| Compound | Space group | System | Method | Remark | Result |
|---|---|---|---|---|---|
| gaseous CoH2 | - | name: cobalt dihydride | ωB97M-V//ωB97X-D3(BJ) | not checked against measurements; lacks the spin-orbit correction | vertical ionisation energy (VIE) 10.13 eV |
| Pd2Si | P-62m | (20-21) surface, outer planes as cut: Pd/Pd2Si/Si/Pd at depths of 0.0/0.1/0.4/0.5 Å | RPBE//rev-vdW-DF2 | not checked against measurements | surface energy per unit area (at mid-range chemical potentials) 1.34 J/m² |
| aqueous conversion of [In(C2H7O7P2)(H2O)4]²⁺ (octahedral, singlet, ligand bound by 2 phosphoryl O, protonated at alcohol O and phosphoryl O ×3) to [In(C2H7O7P2)(H2O)5]²⁺ (octahedral, singlet, ligand bound by 1 phosphoryl O, protonated at alcohol O and phosphoryl O ×3) | - | balanced by liquid water; ligand, in any protonation state: 1-hydroxyethane-1,1-diphosphonate | LC-ωPBE-D3(BJ)/SMD//B3LYP-D4 with no outer waters | not checked against measurements | standard Gibbs energy change (ΔG°, 25 °C) 10.9 kJ mol⁻¹ |
| reaction MnBr(CO)(g) + e⁻ → Mn(CO)⁻(g) + Br(g) | - | - | B2GP-PLYP-D3(BJ)//ωB97X-D3(BJ) | not checked against measurements; spin-contaminated | 0 K thermochemical threshold energy 3.13 eV |
| 4H-SiC | - | Ti interstitial defect, N↑ − N↓ equivalent to 0 μB at q = +4 and 1 μB at q = +3 | DFT-HSE06 | an unsure charge correction; such values missed their lab check | full width at half maximum of the emission band at 0 K for electron capture at charge +4 0.38 eV |
| melt-quenched amorphous InGaZnO$_{4}$ (quench rate 3 K/ps) | - | O atom (bonded to 2 Ga and 1 Zn at 1.87 to 1.92 Å), undefected host, quenched structure no. 4 | DFT-r2SCAN | such values missed their lab check; a learned potential made the glass | ¹⁷O quadrupolar coupling constant C_Q 5.56 MHz; η (EFG) 0.46 |
| diamond cubic Si | - | substitutional Co, charge -2, spin 3/2, about Td symmetry, nucleus: Co with 4 Si at 2.31 Å, part of the defect and with the most spin | r²SCAN on HSE06 geometries | sensitive to the k-mesh | local spin population from Voronoi analysis 1.992 electrons |
| Ge(100)-(2×1), with one H on each dimer atom | - | band of the Ge-H stretch of GeH bonded to three Ge (5 modes per cell) at the reacting site before the step Ge-H* + Hf(NEtMe)4 → Ge-Hf(NEtMe)3* + HNEtMe, 1.3 nm² cell | r²SCAN+rVV10 | - | harmonic freq. (intensity-weighted avg.) 2059 1/cm; fundamental frequency in the Morse oscillator model 1977 1/cm; vibrational wavenumber in the harmonic approximation with hydrogen exchanged for deuterium 1466 1/cm |
| gas-phase reaction BMe2(OSiMe3) → BMe2 + OSiMe3 | - | - | r²SCAN-D4//PBE0-D3(BJ) | not checked against measurements | bond strength as the dissociation enthalpy at T = 298 K 588.1 kJ mol⁻¹ |
| CH$_{3}$NHCH$_{2}$* → CH$_{3}$NHCH* + H* on Rh(111) | - | - | r²SCAN+rVV10//rev-vdW-DF2 | not checked against measurements; the slab's lower magnetic state isn't used | ΔE of reaction with adsorbates at infinite separation -0.22 eV |
| cyclo[CH(SiI)CHCHCHCH]* -> (Cp)* + SiI* on Si-terminated NbSi$_{2}$(10$\bar{1}$2) | - | - | RPBE//rev-vdW-DF2 | the barrier may be too low, as DFT didn't follow the whole path | barrier height from the adsorbed reactant to the transition state 0.40 eV |
| β-Si$_{3}$N$_{4}$ | #176 | complex formed by substitutional Ti on the Si site and a H interstitial defect, in the q = -1 charge state | DFT-r2SCAN | such values missed their lab check; the frozen core may make Si's shifts 10 to 20% too large | initial-state Si 2p BE shift vs. the perfect crystal (avg. of 2 atoms, 2.2 Å from defect center) -0.75 eV; Si 2p XPS binding energy shift from the pristine host (initial-state approximation, one atom 3.0 Å away from the defect center) -0.49 eV; initial-state Si 2p BE shift vs. the perfect crystal (avg. of 2 atoms, 3.1 Å from defect center) -0.31 eV; initial-state Si 2p BE shift vs. the perfect crystal (avg. of 2 atoms, 3.2 Å from defect center) -0.95 eV |